Calculated properties

RuMoV (space group P4/nmm) by r²SCAN => density of states at the Fermi level 0.66 per eV per atom
AlW2V (space group Ama2) by r²SCAN => V_zz(V) -0.99 ×10²¹ V/m², quadrupole asymmetry parameter for vanadium 0.44, magnitude of the V quadrupole coupling constant 1.25 MHz, frequency of the uppermost V NQR line 0.263 MHz, V_zz(Al) -0.49 ×10²¹ V/m², quadrupole asymmetry parameter for aluminum 0.90
ordered InSb0.5P0.5 (space group P-4m2) by r2SCAN + SOC => r2SCAN band gap with spin-orbit coupling 0.00 eV
C12H9Cl4NO2 (space group P-1) by r2SCAN + SOC => valence-band spin splitting 0.00 meV, spin-splitting parameter α of the valence band 0.00 eV Å, energy separation of the spin-split conduction bands 0.00 meV, CB spin-splitting coefficient α 0.00 eV Å